First-principles data

Mg2SnSe4 (Pnma, no. 62) / HSE06 / calculated bandgap energy 2.35 eV
AgMg2InS4 (Cm, no. 8) / HSE06 / calculated bandgap energy 1.73 eV
Rb2TeCl4 (I4/mmm, no. 139) / HSE06 / calculated bandgap energy 3.07 eV
BiGaO3 (R3c, no. 161) / G0W0 with spin-orbit coupling / calculated bandgap energy 4.02 eV